Sc10Sb3Te3 (P-62m), Cl substituting for Te, 1 in 6 | hybrid DFT (HSE06) | substitution energy 1.32 eV